Computed values

| crystal | space group | functional | result |
|---|---|---|---|
| KLiWO4 | I-4 | hybrid DFT (HSE06) | volume 17.8 Å³/atom |
| Ta2S5 | C2/m | MS-PBEl | volume 31.5 Å³/atom |
| Y4AsTe3 | Cmmm | BEEF-vdW | formation energy -1.38 eV/atom |
| B2PBi | R3m | AM05 | volume 16.0 Å³/atom |